{"compound": "Hf4RuRh3", "space_group": "I4/mmm", "system": "(100) surface, 6.8 Å film", "method": "HISS", "remark": "doubtful: it includes the strain energy of another functional's geometry", "surface formation energy [J/m2]": 1.88}
{"compound": "NiCu2Al", "space_group": "I-4m2", "system": "(100) surface, 5.4 Å film", "method": "DFT-PBEsol", "surface formation energy [J/m2]": 2.00}